Calculated properties

- 6-atom platinum cluster supported on β-Si₃N₄(101̄0) bearing 4.5 NH₂ and 4.5 NH per square nanometre, lowest-lying isomer found, unreacted with the support: r2SCAN+rVV10 (remark: this method missed its lab check; an atom lies within the surface; may include a change of the surface itself; a lower flat form between the capping groups may have been missed; rests on an intact structure that is metastable against reacting with the surface; the flat form isn't level) dissociation energy for loss of one atom as an isolated adatom 2.25 eV